Calculated properties

- CoSi2, (223) surface, fluorite structure, unreconstructed, terrace ending in a whole Si-Co-Si layer, vicinal to (111), third lowest-energy edge termination in PBEsol at midway chemical potentials, whose least coordinated atom is Co with 4 neighbours, with 1 fewer Si atom per period than the crystal and its terraces would have: GGA-PBEsol (remark: not checked against measurements) E_vac − EF 4.76 eV
- amorphous Si₃N₄ with 4.3 NH₂ and 4.3 NH per 100 Å² of surface, bis(cyclopentadienyl)ruthenium adsorbed on a full inhibitor layer of butanal (bound by butanal → C4H8O*; 0.9 per nm²), 1.16 nm² cell: r2SCAN+rVV10 (remark: not checked against measurements; one patch of a glass that a learned potential made; the slab has a lower form) energy of molecular adsorption, with negative values meaning bound -0.92 eV
- C3≡Si• center with its central Si replaced by Sb near the polar-face 4H-SiC/SiO₂ interface, 0.8 Å into the 4H-SiC from interface 1, the Si face, (0001), of 4H-SiC against SiO2: TASK (remark: one site in one model; shallow levels aren't counted) equilibrium charge state for EF = E_VBM of 4H-SiC 1 e, lowest-formation-energy charge state at the 4H-SiC conduction band minimum 0.00 e
- pristine α-Al₂O₃(11̄02), surface O atom (bonded to 4 Al; 2.1 Å below the surface's top heavy atom; one of 10 alike): HSE06 ΔSCF on r2SCAN+rVV10 geometries EB(O 1s) (E_vac = 0, calibrated to one experimental line) 536.04 eV, XPS chemical shift of O 1s from the substrate component 0.13 eV
- bare molybdenum(110), full inhibitor layer of pinacolborane (bound by HBpin → BC6H12O2* + ½ H2), 1.54 nm² cell, 2.6 molecules per nm²: r2SCAN+rVV10 (remark: this form may be reached only by further steps) electronic work function (eWF) 2.55 eV
- bare W(110), reaction HfCp(NMe2)3 → C11H22HfN3* + H* (by C-H scission; HfCp(NMe2)3 = (cyclopentadienyl)tris(dimethylamido)hafnium) at a full inhibitor layer of trichloro(propyl)silane (bound by Si(nPr)Cl3 → SiC3H7* + 3 Cl*; 1.3 per nm²), less one molecule per cell,, 1.48 nm² cell: rev-vdW-DF2//r2SCAN+rVV10 (remark: not checked against measurements; an unconfirmed saddle; the inhibitors move aside, over an unknown barrier) transition-state energy referenced to the reactants at infinite separation -2.45 eV, Ea from the adsorbed state 0.27 eV, shift of the transition-state energy by the inhibitor, inhibited less uninhibited surface, each at its best site 0.22 eV
- surface reaction CH₃CH₂CH₂CH_ads → CH₃CH₂CH₂C_ads + H_ads on single-crystal Ni(111): optB88-vdW//rev-vdW-DF2 (remark: the same calculation in rev-vdW-DF2 missed its lab check) activation energy from the adsorbed reactant 0.20 eV
- surface reaction CH₃CH₂CH₂_ads → CH₃CH₂CH_ads + H_ads on single-crystal Rh(211): harmonic transition-state theory on RPBE//rev-vdW-DF2 log10(kf/s⁻¹) at 200 °C 10.4, log10(kf/s⁻¹) at 300 °C 10.9, log10(kf/s⁻¹) at 400 °C 11.3, log₁₀(k_−1/s⁻¹), reverse step, per site with θ = 1 for each reacting adsorbate, T = 300 °C 8.3
- Cl–Pt pair (neutral atoms, isolated), lowest electronic state found, relative to the separate atoms: scalar-relativistic Hartree-Fock (remark: not checked against measurements) interaction energy at a separation of 0.3 Å 7721.3 eV, interaction energy at a separation of 0.35 Å 5184.8 eV, interaction energy at a separation of 0.4 Å 3592.7 eV, interaction energy at a separation of 0.45 Å 2538.4 eV, interaction energy at a separation of 0.5 Å 1833.5 eV, interaction energy at a separation of 0.6 Å 1023.3 eV
- Hf₀.₅Zr₀.₅O₂ (Pca2₁) doped with Ti at 6.25% of the cation sublattice, (111) film at -2% biaxial strain, one quasi-random Hf15Zr15Ti2O64 cell: DFT-LDA (remark: not checked against measurements) unit-cell dimension a 5.139 Å, b-axis lattice parameter 4.941 Å, c 4.965 Å
- Si (Fd3̄m, no. 227), chromium interstitial at an intrinsic-type stacking fault with (111) fault plane, charge +1: PBEsol on r2SCAN geometries (remark: not checked against measurements) segregation energy at the lowest-energy site in the fault (negative = bound) 0.107 eV, ΔE_seg (most favorable site near the fault, negative = segregation favored) -0.008 eV
- gaseous GeCl2(OH), name: dichloro(hydroxo)germanium: ωB97M-V without VV10//ωB97X-D3(BJ) (remark: not checked against measurements) mean static electronic polarisability 9.72 Å³